Computed values

r2SCAN predicts that the (110) surface of BiTiOsO6 (space group Pna21) has a specific surface energy of 0.9 J m-2. r2SCAN predicts that the (30-31) face of As3Fe4Si (space group #194) has a specific surface energy of 1.0 J m-2. r2SCAN gives CsMn2SbBr2 (space group P63/mmc) a net spin moment of 0.0 Bohr magnetons per atom. r2SCAN gives As8Ga9N (space group #1) a bulk modulus B0 of 78 GPa. r2SCAN+U gives Ni3SiO5 (space group R-3m) a maximum local magnetic moment of 1.80 μ_B, a μ0M of 0.00 T and a lowest energy among non-FM spin configurations, referenced to FM of -37 meV per magnetic atom. r2SCAN+rVV10 gives Dy2Pd3Sb4 (space group #99) (nonmagnetic calculation) a ρ of 9.38 g cm⁻³ and a density of states at the Fermi energy of 0.471 per eV per atom. r2SCAN+U+rVV10 predicts that CoO6Sn2 (space group #60) has a theoretical E_gap of 1.3 eV. r2SCAN+rVV10 predicts that CCu2Te3 (space group #44) has a net spin moment of 0.0 Bohr magnetons per atom. r2SCAN predicts that HfInN3Zn (space group #6) has a ρ of 8.30 g cm⁻³ and a density of states at the Fermi energy of 0.015 per eV per atom. r2SCAN gives IrSc2 (space group #140) an E_f of -0.8 eV atom⁻¹. r2SCAN predicts that Au2O4Sr3 (space group #114) has an E_f of -2.0 eV atom⁻¹. optB86b-vdW predicts that Ga2GeSi2Te3 (space group R3m) has a ρ of 4.92 g cm⁻³ and a decomposition energy (negative if stable) of 46 meV per atom. r2SCAN predicts that ordered Hf0.5Zr0.5O (space group #174) has a net spin moment of 0.0 Bohr magnetons per atom. r2SCAN gives BeGa2N4Si (space group #7) a cell volume per atom of 10 Å3/atom. PBEsol+DMFT at 600 K gives MnN3Th (space group #221) a proportion of states on the magnetic ions at the poorer edge of the DMFT band gap, defined as 0 if the gap is absent or set by a broad band of 0.00 %. r2SCAN gives Co3CrSi4Sm2 (space group #115) an E_f of -0.7 eV atom⁻¹. r2SCAN gives the (111) face of CrB-type BMo a specific surface energy of 2.6 J m-2. r2SCAN gives NiBe3O (space group P-4m2) (remark: the magnetic order is undecided) a maximum local magnetic moment of 0.11 μ_B, a μ0M of 0.01 T, a magnitude of the spin polarisation P at the Fermi energy of 4 % and a lowest energy among non-FM spin configurations, referenced to FM of 0.0 meV per magnetic atom. r2SCAN+rVV10 gives InSn3Sb (space group Imm2) a ρ of 5.65 g cm⁻³, a decomposition energy (negative if stable) of 18 meV per atom, an atomization energy per atom of 3.23 eV atom⁻¹ and a density of states at the Fermi energy of 0.00 per eV per atom. r2SCAN predicts that ZrTa2Ge3 (space group P21/c) has an E_f of -0.5 eV atom⁻¹. r2SCAN predicts that CoO6Rh3 (space group #146) has an E_f of -1.0 eV atom⁻¹. r2SCAN predicts that Co3RhSi2 (space group #166) has a ρ of 8.02 g cm⁻³, a decomposition energy (negative if stable) of 24 meV per atom, an atomization energy per atom of 5.25 eV atom⁻¹ and a density of states at the Fermi energy of 0.45 per eV per atom. r2SCAN+U predicts that Mo2NiO6 (space group #60) (remark: the magnetic order is undecided) has a maximum local magnetic moment of 1.69 μ_B, a magnitude of the spin polarisation P at the Fermi energy of 100 % and a lowest energy among non-FM spin configurations, referenced to FM of -9 meV per magnetic atom. r2SCAN+rVV10 gives Sn2O(SeO3) (space group C2/m) a cell volume per atom of 17 Å3/atom. r2SCAN gives LiGdCl2 (space group P63/mmc) a theoretical E_gap of 0.0 eV. r2SCAN+rVV10 gives In2S5Si (space group #7) an E_f of -0.7 eV atom⁻¹. r2SCAN gives Ba3InP4W (space group #140) an E_f of -0.7 eV atom⁻¹. HSE06 gives ordered Rb0.25K0.5Li0.25Ge0.75Si0.25 (space group #31) a theoretical E_gap of 1.7 eV. spin-polarised G₀W₀@HSE06 predicts that HgNi3O4 (space group #164) (start: HSE06) has an E(lowest unoccupied d) − E_CBM (G₀W₀/HSE06) of 3.66 eV. r2SCAN predicts that In2HfTi2Mo4S14 (space group P21) (remark: the magnetic order is undecided) has a maximum local magnetic moment of 0.63 μ_B, a μ0M of 0.00 T, a magnitude of the spin polarisation P at the Fermi energy of 0.00 % and a lowest energy among non-FM spin configurations, referenced to FM of -2 meV per magnetic atom. r2SCAN+U gives CaCu3Ni2O12W2 (space group #201) an E_f of -1.8 eV atom⁻¹. PBEsol gives the (10-12) face of CCr2Ge (space group #194) (nonmagnetic calculation) a work function Φ of 4.2 eV.